Simulation summary

LaMgRbTe3 in Cmcm was studied in r2SCAN+rVV10, where its mean electron mass equals 0.66 electron masses.